Y6GaSn2 (space group P-62m) / r2SCAN / ⟨V_Bader⟩(Y): 20.8 Å^3 / ⟨V_Bader⟩(Ga): 39.5 Å^3 / ⟨V_Bader⟩(Sn): 45.5 Å^3
neodymium rhodium germanide Nd2Rh3Ge5 (space group Ibam) / r2SCAN / ⟨V_Bader⟩(Nd): 19.2 Å^3 / ⟨V_Bader⟩(Rh): 19.5 Å^3 / ⟨V_Bader⟩(Ge): 17.3 Å^3